Within MS-B86bl, MoPd2(0001) surface (R-3m) (13.5 Å slab) is found to have a work function of 4.00 eV. Within DFT (r2SCAN), tricobalt boride(100) surface (Pnma) (7.6 Å slab) is found to have a work function of 4.47 eV.